{"compound": "interstitial oxygen close to the interface of m-HfO2(001) with amorphous SiO2", "system": "2.2 Å into the monoclinic HfO2 from interface 1, bonded to 2 Hf + 1 O at charge +2, bonded to 2 Hf + 1 Si at charge -2", "method": "TASK", "remark": "one site in one model; the defect moves or rebonds away from this site; its depth differs with its charge; the same calculation in HSE06 missed its lab check", "transition level above valence band of monoclinic HfO2 (+1/0) [eV]": 1.55}